Simulation summary

free pair of neutral silicon and cobalt atoms, lowest electronic state found, head-on collision, by centre-of-mass energy by scalar-relativistic PBE0 (remark: not checked against measurements) => distance of closest approach (at 1 eV) 1.595 Å, distance of closest approach (at 3 eV) 1.508 Å, distance of closest approach (at 10 eV) 1.330 Å, distance of closest approach (at 30 eV) 1.114 Å, distance of closest approach (at 100 eV) 0.877 Å, distance of closest approach (at 300 eV) 0.671 Å
polar orthorhombic (Pca21) ZrO2 with Gd on 6.25% of the cation sites and compensating vacancies on 1.56% of the O sites, (111) film at 0% biaxial strain, one quasi-random Zr30Gd2O63 cell, uniform polarization reversal with oxygen crossing the cation planes, through Pbcm by PBEsol (remark: the same calculation in r2SCAN+rVV10 missed its lab check; real films switch at far lower fields) => intrinsic coercive field from the path's steepest slope (forward) 16.0 MV/cm, intrinsic coercive field from the path's steepest slope (backward) 14.8 MV/cm
gas-phase abstraction Ru(chd)(CO)3 + OH → Ru(cyclo[CH2CHCHCHCHCH])(CO)3 + H2O, chd: 1,3-cyclohexadiene by transition-state theory with Eckart tunneling on ωB97M-V//ωB97X-D3(BJ) (remark: not checked against measurements; overstated, as the saddle lies below the reactants) => log10 of the reaction probability per collision (100 °C, high-pressure limit) -2.9, log10 of the reaction probability per collision (200 °C, high-pressure limit) -3.1, log10 of the reaction probability per collision (300 °C, high-pressure limit) -3.1, log10 of the reaction probability per collision (400 °C, high-pressure limit) -3.2
OH-terminated amorphous SiO2 (4.1 OH nm⁻²), reaction O-H* + Hf(OtBu)4 → O-Hf(OtBu)3* + tBuOH (Hf(OtBu)4 = tetrakis(tert-butoxo)hafnium) at a full inhibitor layer of acetic acid (bound by AcOH + OH* → C2H3O2* + H2O; 3.4 per nm²), 1.45 nm² cell by r2SCAN+rVV10 (remark: an unconfirmed saddle; one patch of a glass that a learned potential made; the slab has a lower form) => Bader charge of the reacting H atom at the transition state 0.63 e, Bader charge of the reacting Hf atom at the transition state 2.69 e
amorphous InGaZnO4, O atom (bonded to 2 Ga and 1 Zn; 2.84 Å from the defect) at an O vacancy (charge +2; the missing O was bonded to 1 In, 1 Ga and 1 Zn; nearest metals In at 1.7 Å, Zn at 2.1 Å, Zn at 3.0 Å, Ga at 3.1 Å and Ga at 3.4 Å) by r2SCAN (remark: such values missed their lab check; a learned potential made the glass; includes a lasting rearrangement of the glass; the sign means little, as η is near 1) => quadrupole coupling C_Q of ¹⁷O -4.27 MHz, field-gradient asymmetry η 0.99
XeF2 adsorbed on Ge(100)-(2×1), with one H on each dimer atom, coverage 0.78 per nm², intact by r2SCAN+rVV10 (remark: at best metastable, as a reacted form is lower in r2SCAN+rVV10) => shortest nonbonded distance from adsorbate F to surface Ge 2.95 Å, largest change in Xe-F bond length on adsorption 0.032 Å
gas-phase ion-pair formation e⁻ + GaMe2(NH2) → GaMe2⁺ + NH2⁻ + e⁻ by r2SCAN-D4//ωB97X-D3(BJ) (remark: not checked against measurements) => thermochemical threshold energy at 0 K 9.25 eV
rhodium replacing one aluminum atom in the outermost layer of the (110) surface of NiAl terminated by aluminum and nickel by BEEF-vdW on rescaled rev-vdW-DF2 geometries (remark: the same calculation in rev-vdW-DF2 missed its lab check on pure metals) => substitution energy (Rh taken from solid Rh, Al returned to solid Al) 1.24 eV, segregation energy (from the like site 4.2 Å deep, negative if this site is favored) 0.14 eV
substrate-free ZrO2 film 6 cation layers thick, cut parallel to the (001) plane of the monoclinic P21/c crystal, with 1 × (3 O replaced by 2 N) on each face per 27 Å² cell by HSE06 on r2SCAN+rVV10 geometries (remark: not checked against measurements; the k-mesh can miss a band edge) => ionisation energy (mean of both faces) 7.31 eV, electron affinity (mean of both faces) 3.07 eV, calculated band gap (counting any surface states) 4.23 eV
wurtzite zinc(II) oxide, point defect Mn(Zn), charge +1, spin 2, about Cs symmetry, nucleus: Zn with 4 O at 1.95 to 2.00 Å, 3.32 Å from the atom with the most spin, mean of 2 alike by PBEsol on HSE06 geometries (remark: the isotropic part lacks core polarization) => isotropic ⁶⁷Zn hyperfine coupling a 3.25 MHz, axial ⁶⁷Zn hyperfine coupling b (A∥ = a + 2b) 0.26 MHz
HfO2 (Pca21), vacancy of Hf next to interstitial H, in its lowest form at each charge by HSE06 (remark: not checked against measurements) => change in formation energy at a hydrostatic volume change of -1.5% (charge -1, Fermi level at the valence band top) 94 meV, change in formation energy at a hydrostatic volume change of +1.5% (charge -1, Fermi level at the valence band top) -104 meV, change in formation energy at -2% biaxial strain in the (001) plane (charge -1, Fermi level at the valence band top) -104 meV, change in formation energy at +2% biaxial strain in the (001) plane (charge -1, Fermi level at the valence band top) -76 meV, change in formation energy at -1% strain under uniaxial stress along [100] (charge -1, Fermi level at the valence band top) -70 meV, change in formation energy at +1% strain under uniaxial stress along [100] (charge -1, Fermi level at the valence band top) 56 meV
wurtzite GaN with Sc on 8.33% of the cation sites, (0001) film at -1% biaxial strain, one quasi-random Ga44Sc4N48 cell, lowest unconstrained path found for polarization reversal in 48 formula units by PBEsol (remark: not checked against measurements) => switching barrier 106.6 meV per formula unit